formula & symmetry & measured & functional & remark & magnetization M [μB per atom] \\
\hline
KBe$_{4}$P$_{3}$ & P4/mmm, no. 123 & - & HSE06 & - & 0.00 \\
Nb2Ga3 & Fdd2 & - & r2SCAN & - & 0.00 \\
Sc$_{3}$Te$_{4}$ & I$\bar{4}$3d, no. 220 & - & r2SCAN & the magnetic order is undecided & 0.09 \\
Ti$_{2}$FeRu$_{2}$Rh$_{3}$B$_{2}$ & Pbam, no. 55 & Ti2FeRu2Rh3B2 (P4/mbm): saturation moment per atom = 0.22 μB (5 K, at 7 T) & r2SCAN & the magnetic order is undecided & 0.45 \\
rocksalt strontium oxide & Fm$\bar{3}$m, no. 225 & - & HSE06 & - & 0.00 \\
Sc$_{4}$SbS$_{2}$ & Cmcm, no. 63 & - & r2SCAN & - & 0.00 \\
CuRh$_{2}$Te$_{4}$ & Fd$\bar{3}$m, no. 227 & - & r2SCAN & - & 0.00 \\
GaOF & Pmn2$_{1}$, no. 31 & - & HSE06 & - & 0.00 \\
LiSn4Se8 & F-43m & - & r²SCAN+rVV10 & - & 0.00 \\
Li$_{4}$FeSi$_{2}$O$_{7}$ & Cc, no. 9 & - & r²SCAN+U & the magnetic order is undecided & 0.29 \\
KNa$_{2}$AuO$_{2}$ & Pnnm, no. 58 & - & r2SCAN & - & 0.00 \\
Pr$_{2}$NCl & P6$_{3}$/mmc, no. 194 & - & vdW-DF3-opt2 & 4f moments left out & 0.00 \\
Ba$_{4}$Lu$_{6}$O$_{13}$ & Iba2, no. 45 & - & r2SCAN & - & 0.00 \\
ScS$_{2}$ & C2/m, no. 12 & - & r2SCAN & - & 0.00 \\
SrAl2S4 & R-3m & - & r²SCAN+rVV10 & - & 0.00 \\
W$_{2}$N (ditungsten nitride) & P6$_{3}$/mmc, no. 194 & - & r2SCAN & - & 0.00 \\
ErCd4 & Imma & - & r2SCAN & 4f moments left out & 0.00 \\
ZnAuGaS$_{3}$ & P1, no. 1 & - & r²SCAN+rVV10 & - & 0.00 \\
Mg$_{5}$Pd$_{2}$In$_{4}$ & P2$_{1}$/c, no. 14 & - & r2SCAN & - & 0.00 \\
Cu4TiTe4 & I-42m & - & r²SCAN+rVV10 & - & 0.00 \\
Ba$_{2}$Mn$_{2}$Bi$_{2}$O & P6$_{3}$/mmc, no. 194 & - & r²SCAN+rVV10 & - & 0.00 \\
Zr2Ga3 & Fdd2 & - & r2SCAN & - & 0.00 \\
Mg$_{5}$VRh$_{6}$ & Cmmm, no. 65 & - & r2SCAN & - & 0.00 \\
Sc2InTe & R-3m & - & r2SCAN & - & 0.00 \\
Ta$_{2}$PdAl$_{3}$ & P6$_{3}$/mmc, no. 194 & - & r2SCAN & - & 0.00 \\
manganosite (manganese(II) oxide) & - & - & r²SCAN+U & - & 0.00 \\
ScFe10Si2 & Immm & - & r2SCAN & - & 1.81 \\
BaSc$_{2}$O$_{2}$ & I4/mmm, no. 139 & - & r²SCAN+rVV10 & - & 0.00 \\
MgTe3O8 & P42/m & - & r²SCAN+rVV10 & - & 0.00 \\
W3Ge4 & I4/mmm & - & r2SCAN & - & 0.00 \\
Hg$_{3}$ZrS$_{2}$Cl$_{6}$ & P2$_{1}$/c, no. 14 & - & r²SCAN+rVV10 & - & 0.00 \\
MgCd$_{3}$Se$_{4}$ & I$\bar{4}$2m, no. 121 & - & HSE06 & - & 0.00 \\